First-principles data

At the RPBE on r2SCAN geometries level, Hf on Ta's site in TaN in P-6m2 (rich limits set by the pure elements or spontaneous vacancies, ignoring other compounds) (remark: not checked against measurements) shows a solution energy (Ta-rich, Hf from bulk Hf) of -0.32 eV and a solution energy (N-rich, Hf from bulk Hf) of -2.21 eV.
According to DFT-r2SCAN, an O atom (bonded to 1 In and 2 Ga; 3.69 Å from the defect) at interstitial H (charge -1; as a hydroxyl; nearest metals Ga at 2.5 Å, In at 2.7 Å, Ga at 2.8 Å, Ga at 3.0 Å and In at 3.1 Å) in amorphous In-Ga oxide (In:Ga = 1:2) (remark: such values missed their lab check; a learned potential made the glass; metals trap two of the electrons, and in HSE06 such forms are almost never as stable as charge +1) has a quadrupole coupling C_Q of ¹⁷O of 5.37 MHz and a field-gradient asymmetry η of 0.57.
According to DFT-HSE06, the Cu–Mg complex (CuZn–MgZn) in wurtzite zinc monoxide (charge 0, spin 1/2, about C1 symmetry, nucleus: Cu with 4 O at 1.89 to 2.04 Å, part of the defect and with the most spin) has a net spin on the atom (in its Voronoi cell) of 0.809 electrons, a net s spin on the atom (in its PAW sphere) of 0.007 electrons, a net p spin on the atom (in its PAW sphere) of 0.009 electrons and a net d spin on the atom (in its PAW sphere) of 0.778 electrons.
At the RPBE level, an O-vacancy defect close to the Al2O3-on-In0.5Ga0.5As(001) interface (In0.5Ga0.5As termination: As) (5.2 Å into the amorphous Al2O3 from interface 1, the upper As-terminated (001) face of In0.5Ga0.5As against Al2O3, total charge 0, reaction: the O vacancy + H2 → 2 H on its cations) (remark: one path at one site in one model; not checked against measurements) shows a forward barrier of 0.44 eV, a reverse barrier of 1.52 eV and a reaction energy (final less initial state) of -1.09 eV.
According to PBEsol ΔSCF on r2SCAN+rVV10 geometries, an F atom (bonded to W, and to Hf of the surface; F-W 2.15 Å, F-surface Hf 2.13 Å) of intact adsorbed WF6 on bare monoclinic HfO2(001) (coverage 0.95 per nm²) (remark: not checked against measurements; the surface is metastable, as it has a lower form; at best metastable, as a reacted form is lower; a bond of the surface opens) has a core-level F 1s binding-energy shift (relative to F bonded to W in gaseous WF6) of -2.17 eV.
At the HSE06 on r2SCAN geometries level, an O atom (bonded to 4 In; 3.55 Å from the defect) at an O vacancy (charge 0; the missing O was bonded to 4 In; nearest metals In at 1.9 Å, In at 2.2 Å, In at 2.3 Å, In at 2.7 Å and In at 3.9 Å) in amorphous phase of In-Ga-Zn-O with 4:1:1 cation stoichiometry (remark: such values missed their lab check; a learned potential made the glass) shows a quadrupole coupling C_Q of ¹⁷O of 2.69 MHz.
According to HSE06 on r2SCAN geometries, a Zn atom (bonded to 4 O; 3.96 Å from the defect) (the higher in coupling of 2 such) at an O vacancy (charge +2; the missing O was bonded to 1 Ga and 3 Zn; nearest metals Zn at 2.3 Å, Zn at 2.4 Å, Zn at 2.5 Å, Ga at 3.1 Å and Zn at 3.4 Å) in amorphous Ga-Zn oxide (Ga:Zn = 1:5) (remark: such values missed their lab check; a learned potential made the glass; includes a lasting rearrangement of the glass) has a quadrupole coupling C_Q of ⁶⁷Zn of 30.9 MHz.
According to r2SCAN+rVV10, a C atom (in CH4Si; bonded to 3 H and Si) of the adsorbed product of the step O-H* + O-SiH2Me* → (O)2SiHMe* + H2 (earlier: SiH3Me binds at O-H and loses H as H2) on amorphous SiO2 with 4.1 OH per nm² (coverage 0.69 per nm²) (remark: one small patch, and a learned potential made the glass; the surface is metastable, as it has a lower form; the product may have lower forms) has a bond length C-H of 1.09 Å, a bond length C-Si of 1.84 Å and a height above the adsorbate-free surface's top heavy atom of 2.0 Å.
At the DFT-HSE06 level, interstitial-type O defect near the boundary of non-crystalline HfO2 on non-crystalline Al2O3 (0.9 Å into the amorphous HfO2 from interface 1, bonded to 1 Hf + 1 O at charge +2, bonded to 2 Al + 1 Hf at charge -2) (remark: one site in one model; includes a wider rearrangement of the stack; not converged with the cell's size; its depth differs with its charge; this method missed its lab check; includes rebonding) shows a mass-weighted displacement ΔQ between the charge states (0/-2) of 31.3 amu^½ Å.
According to r2SCAN+rVV10 on rev-vdW-DF2 geometries, an ordered monolayer of the thiol C2H6S (R-SH → RS* + H*, R = ethyl, H* on a surface anion) on bare AlN(10-10) (2.59 molecules per nm², 2 per cell) (remark: this kind of calculation missed its lab check; such changes were mostly too negative) has a change in work function on coating (the step in the vacuum level, with no band bending) of -0.77 eV.
According to DFT-PBEsol, Mg diffusion along the Σ3 (112)[1-10] symmetric tilt grain boundary in fcc Rh (remark: the same calculation in r2SCAN missed its lab check) has a migration barrier of the pair of substitutional Mg and a vacancy on Rh sites (along [1-10]) of 1.49 eV, a migration barrier of the pair of substitutional Mg and a vacancy on Rh sites (along [11-1]) of 1.61 eV, a migration barrier of the Mg interstitial or interstitialcy (along [1-10]) of 0.68 eV and a migration barrier of the Mg interstitial or interstitialcy (along [11-1]) of 0.68 eV.
According to DFT-r2SCAN, an In atom (bonded to 6 O; 3.90 Å from the defect) at an O vacancy holding one H (charge +1; as H on metal; the missing O was bonded to 2 In and 2 Ga; nearest metals In at 2.1 Å, Ga at 2.2 Å, Ga at 2.4 Å, In at 2.5 Å and Zn at 2.9 Å) in amorphous phase of In-Ga-Zn-O with 2:3:1 cation stoichiometry (remark: not checked against measurements; a learned potential made the glass; without the cell's charged background, about 0.2 eV higher per unit of positive charge; with the core hole its sign may differ) has an initial-state In 1s binding-energy shift (relative to its element's mean in the defect-free film) of -0.37 eV and an initial-state In 1s binding-energy shift (relative to the same atom without the defect) of -0.20 eV.
According to r2SCAN ΔSCF, the La–O complex (La(Al)–O(i)) in sapphire (aluminium oxide) (charge -2, atom: O with 4 Al at 1.86 to 1.90 Å and 4 O at 2.19 to 2.40 Å, part of the defect) (remark: such values missed their lab check) has a core-level O 1s binding-energy shift (relative to the perfect crystal) of -2.11 eV, an initial-state part of the O 1s shift (relative to the perfect crystal) of -2.19 eV and a final-state (screening) part of the O 1s shift (relative to the perfect crystal) of 0.08 eV.
According to DFT (LDA), monoclinic HfO2, space group P21/c, with Sc on 6.25% and P on 6.25% of cation sites (stress-free, one quasi-random Hf28Sc2P2O64 cell) (remark: not checked against measurements) has an energy relative to the polar Pca21 phase of -55.4 meV per formula unit.
According to ωB97M-V//ωB97X-D3(BJ), the gas-phase dissociative ionization e⁻ + Hf(OMe)4(PMe3) → Hf(OMe)3(PMe3) + OCH3⁺ (rearranged) + 2 e⁻ (remark: not checked against measurements) has a thermochemical threshold energy at 0 K of 12.21 eV.
According to HSE06 on r2SCAN geometries, an O atom (bonded to 3 In and 1 Zn at 2.18 to 2.28 Å) in amorphous oxide of In and Zn in the atomic ratio 2:1 (defect-free, quenched sample 5) (remark: such values missed their lab check; a learned potential made the glass) has a quadrupole coupling C_Q of ¹⁷O of 2.85 MHz.